r²SCAN predicts that Ti2Pd2GeSi (space group R3m, No. 160) (+2.4% biaxial strain in the (0001) plane, other dimensions held) has an energy relative to the unstrained cell of 20.67 meV/atom and a mean in-plane stress, positive in tension of 7.701 GPa.